Calculated properties

rhombohedral LiSb(CO₃)₂ in R-3 (gap: HSE06, wavelength: 589, thickness: 500) was studied in an independent-particle absorption spectrum with spin-orbit coupling (r2SCAN, with HSE06's shift), where its computed absorption onset offset E_onset − E_g including SOC equals 0.13 eV, its refractive index at 589 nm including spin-orbit coupling equals 2.06 and its double refraction at a wavelength of 589 nm with spin-orbit effects included equals 0.299.
rhombohedral Ni₂MnGeO₆ in R3 was studied in PET-OMat, where its MLIP-predicted thermal pressure coefficient αK_T at room temperature equals 3.83 MPa/K.
monoclinic ordered Na₁.₅Li₀.₅TiO₃ in C2/c was studied in HSE06, where its ε_inf equals 3.73, its lowest Γ-point optical vibrational wavenumber equals 78 cm-1 and its highest optical phonon frequency for q → 0 including the nonanalytic term equals 732 cm-1.
Within PBE, LaYTe in I4/mmm is found to have a D_calc of 6.46 g/cc, an energy above the lowest-energy combination of other phases of 104 meV/atom, a cohesive energy E_c of 4.57 eV per atom and a density of states at the Fermi energy of 1.09 per eV per atom.
cubic ordered Hf₀.₅Ti₀.₅Nb in Fm-3m was studied in r²SCAN, where its D_calc equals 9.16 g/cc, its energy above the lowest-energy combination of other phases equals 149 meV/atom and its density of states at the Fermi energy equals 1.55 per eV per atom.
tetragonal RbAuCl₂ in I4/mcm was studied in r2SCAN+rVV10, where its magnetic moment equals 0.0 Bohr magnetons per atom.
hexagonal CaPdAs in P-6m2 was studied in r²SCAN, where its D_calc equals 5.78 g/cc, its energy above the lowest-energy combination of other phases equals -36 meV/atom, its cohesive energy E_c equals 4.08 eV per atom and its density of states at the Fermi energy equals 0.42 per eV per atom.
hexagonal Sc₂Mo₂AlC₂N in P6₃/mmc was studied in PBEsol, where its D_calc equals 5.91 g/cc and its density of states at the Fermi energy equals 0.37 per eV per atom.